| compound | case | method | remark | result |
|---|---|---|---|---|
| Al$_2$SiO$_5$ (amorphous) | reaction Si-O + H2 → Si-H + H-O of one molecule with one Si-O bond, one representative 1.62 Å bond, the attacked silicon having 5 O neighbours and the leaving O having 1 Si and 2 Al neighbours at 93° and 132° from the bond, pre-reaction complex | r2SCAN+rVV10 | a learned potential made the glass | distance from the attacked Si to the leaving O 1.62 Å; distance from the attacked Si to the molecule's attacking H 5.09 Å; distance from the molecule's attacking H to the transferred H 0.74 Å; distance from the leaving O to the transferred H 3.89 Å |
| B/P co-doped amorphous silica (3 B and 2 P per 14 Si, Si$_{28}$B$_6$P$_4$O$_{75}$ supercell) | reaction Si-O + H2S → Si-SH + H-O of one molecule with one Si-O bond, pre-reaction complex at a representative 1.62 Å Si–O bond, attacked Si coordinated by 4 O, leaving O by 2 Si at 143° to that bond | r2SCAN+rVV10 | the glass is a bond-switching model | distance from the attacked Si to the leaving O 1.62 Å; distance from the attacked Si to the molecule's S 3.36 Å; distance from the molecule's S to the transferred H 1.34 Å; distance from the leaving O to the transferred H 4.11 Å |
| amorphous SiO_x network with stoichiometry x = 1.5 (represented by Si$_{44}$O$_{66}$) | reaction Si-O + H2 → Si-H + H-O of one molecule with one Si-O bond, in the final state of the reaction at Si in 4-fold O coordination, cleaving a typical 1.6 Å bond to O that linked 2 Si at an angle of 156° | r2SCAN+rVV10 | the glass is a bond-switching model; the attacked bond doesn't fully break | distance from the attacked Si to the leaving O 2.00 Å; distance from the attacked Si to the molecule's attacking H 1.48 Å; distance from the molecule's attacking H to the transferred H 3.11 Å; distance from the leaving O to the transferred H 0.99 Å |
| FSG (SiOF) with 7 at.% F (modeled as Si$_{36}$F$_8$O$_{68}$) | reaction Si-O + HBr → Si-Br + H-O of one molecule with one Si-O bond, in the final state of the reaction at Si in 4-fold O coordination, cleaving a typical 1.62 Å bond to O that linked 2 Si at an angle of 142° | r2SCAN+rVV10 | the glass is a bond-switching model | distance from the attacked Si to the leaving O 3.24 Å; distance from the attacked Si to the molecule's Br 2.19 Å; distance from the molecule's Br to the transferred H 2.67 Å; distance from the leaving O to the transferred H 0.96 Å |
| amorphous CaMgSi2O6 | reaction Si-O + NH3 → Si-NH2 + H-O of one molecule with one Si-O bond, at one 1.7 Å bond picked for a low transition state, with the attacked Si bonded to 5 O, and the leaving O to 2 Si at an angle of 126° to the bond, in the product | r2SCAN+rVV10 | a learned potential made the glass; other bonds change too | distance from the attacked Si to the leaving O 2.95 Å; distance from the attacked Si to the molecule's N 1.80 Å; distance from the molecule's N to the transferred H 2.91 Å; distance from the leaving O to the transferred H 0.98 Å |
| amorphous SiO_x network with stoichiometry x = 1.75 (represented by Si$_{40}$O$_{70}$) | reaction Si-O + HBr → Si-Br + H-O of one molecule with one Si-O bond, at one 1.63 Å bond picked for a low transition state, with the attacked Si bonded to 3 O and 1 Si, and the leaving O to 2 Si at an angle of 129° to the bond, with the molecule beside it, before it reacts | r2SCAN+rVV10 | the glass is a bond-switching model | distance from the attacked Si to the leaving O 1.64 Å; distance from the attacked Si to the molecule's Br 3.83 Å; distance from the molecule's Br to the transferred H 1.43 Å; distance from the leaving O to the transferred H 3.09 Å |
| porous organosilicate glass (SiCOH) with two methyl groups to three Si (modelled as Si27C18O45H54) | reaction Si-O + H2S → Si-SH + H-O of one molecule with one Si-O bond, at one 1.61 Å bond picked for a low transition state, with the attacked Si bonded to 4 O, and the leaving O to 2 Si at an angle of 146° to the bond, at the transition state | r2SCAN+rVV10 | the glass is a bond-switching model | distance from the attacked Si to the leaving O 1.87 Å; distance from the attacked Si to the molecule's S 2.43 Å; distance from the molecule's S to the transferred H 2.01 Å; distance from the leaving O to the transferred H 1.02 Å |